First-principles data

Task: estimate the hybrid DFT (HSE06) result for a neutral F interstitial in Rb2TeO4 (I4/mmm) (35-atom cell, from the pure elements) (remark: doubtful: it includes the strain energy of another functional's geometry).
Answer: formation enthalpy 0.79 eV

Q: What does DFT (r2SCAN) give for a neutral La-on-Ca antisite defect (LaCa) in CaLa$_{3}$Te$_{4}$ (P6$_{3}$/mmc) (64-atom supercell, elemental reference states)?
A: The formation enthalpy is 0.06 eV.

Q: What does MACE-MPA-0 (machine-learned potential) give for a neutral vacancy on the Au sublattice (VAu) in AuFeGa$_{2}$Rh$_{4}$ (P4/mmm) (32-atom supercell, elemental reference states)?
A: The formation enthalpy is 0.77 eV.

Q: What does DFT (r2SCAN) give for a neutral vacancy on the C sublattice (VC) (site 2 of 3) in C$_{8}$Ta$_{5}$Ti$_{3}$ (C2/m) (32-atom supercell, elemental reference states)?
A: The formation enthalpy is 0.95 eV.

Task: estimate the r2SCAN+D3(BJ)-ATM result for neutral interstitial O ($\mathrm{O_{i}}$) in Al$_{5}$AsSb$_{4}$ (Imm2) (50-atom supercell, elemental reference states) (remark: doubtful: it includes the strain energy of another functional's geometry).
Answer: formation enthalpy -1.60 eV

Task: estimate the hybrid DFT (HSE06) result for a neutral vacancy on the Ag sublattice (VAg) (site 5 of 5) in Ag$_{7}$SeTe$_{3}$ (Cm) (33-atom supercell, elemental reference states) (remark: doubtful: it includes the strain energy of another functional's geometry).
Answer: formation enthalpy 0.51 eV

Q: What does SevenNet-0 (machine-learned potential) give for a neutral Sb vacancy (site 1 of 3) in Ba2Pd3AgSb4 (P-4m2) (30-atom cell, from the pure elements)?
A: The formation enthalpy is 1.28 eV.

Q: What does DFT-PBEsol give for a neutral vacancy on the Sc sublattice (VSc) in P$_{2}$Ru$_{2}$Sc (I4/mmm) (25-atom supercell, elemental reference states)?
A: The formation enthalpy is 3.30 eV.

Task: estimate the r2SCAN-L result for a neutral Se-on-W antisite defect (SeW) (site 1 of 2) in S$_{3}$Se$_{5}$Ta$_{2}$W$_{2}$ (P3m1) (48-atom supercell, elemental reference states) (remark: doubtful: it includes the strain energy of another functional's geometry).
Answer: formation enthalpy 5.00 eV

Task: estimate the hybrid DFT (HSE06) result for a neutral vacancy on the Ni sublattice (VNi) (next to 10 Ni and 2 Sn) in Ni$_{5}$Sn (R32) (24-atom supercell, Ni-rich conditions) (remark: doubtful: it includes the strain energy of another functional's geometry).
Answer: formation enthalpy -0.39 eV

Q: What does AM05 give for a neutral vacancy on the Pd sublattice (VPd) (site 2 of 3) in NiPd$_{3}$Si$_{4}$ (Pm) (32-atom supercell, elemental reference states) (remark: doubtful: it includes the strain energy of another functional's geometry)?
A: The formation enthalpy is 2.62 eV.

Q: What does PET-OMat-S (machine-learned potential) give for a neutral In-on-Ir antisite defect (InIr) in Ba$_{3}$In$_{4}$Ir$_{4}$ (I$\bar{4}$2m) (33-atom supercell, elemental reference states)?
A: The formation enthalpy is 0.29 eV.

Q: What does optB86b-vdW give for a neutral Te interstitial ($\mathrm{Te_{i}}$) in PtS$_{2}$SnTe$_{2}$ (Pm) (24-atom supercell, elemental reference states) (remark: doubtful: it includes the strain energy of another functional's geometry)?
A: The formation enthalpy is 1.83 eV.

Task: estimate the hybrid DFT (HSE06) result for a neutral H interstitial in La2ZnGe (Fm-3m) (32-atom cell, from the pure elements) (remark: doubtful: it includes the strain energy of another functional's geometry).
Answer: formation enthalpy 0.01 eV

Task: estimate the DFT (r2SCAN) result for a neutral vacancy on the Cu sublattice (VCu) (site 1 of 2) in Cu$_{3}$InO$_{2}$ (Ibam) (36-atom supercell, elemental reference states).
Answer: formation enthalpy -0.01 eV

Task: estimate the r2SCAN+SOC result for a neutral vacancy on the Sc sublattice (VSc) (next to 3 As and 3 S) in As$_{3}$S$_{2}$Sc$_{6}$Se (C2/m) (36-atom supercell, elemental reference states) (remark: doubtful: it includes the strain energy of another functional's geometry).
Answer: formation enthalpy 2.33 eV